Simulation summary

Within r2SCAN meta-GGA, silicon replacing zinc (Si_Zn) in orthorhombic perovskite ZnGeO3 (1 in 8) (remark: doubtful: the moment doesn't fit the electron count, so bands are partly filled on this k-mesh) is found to have a total spin magnetic moment of the cell of 0.667 μ_B and a maximum local spin moment of 0.189 μ_B.
Within mBEEF, Cd substituting for Al in Cs2LiAlCl6 (Fm-3m) (1 in 4) (remark: doubtful) is found to have a total spin magnetic moment of the cell of 0.981 μ_B.
Within r2SCAN meta-GGA, nitrogen replacing oxygen (N_O) (site 7 of 8) in LaCuW2O8 (P-1) (1 in 16) is found to have a total spin magnetic moment of the cell of 1 μ_B and a maximum local spin moment of 0.339 μ_B.
Within OFR2, cobalt replacing bismuth (Co_Bi) in Bi2Se3O10 (C2/c) (1 in 4) is found to have a total spin magnetic moment of the cell of 4 μ_B and a maximum local spin moment of 2.880 μ_B.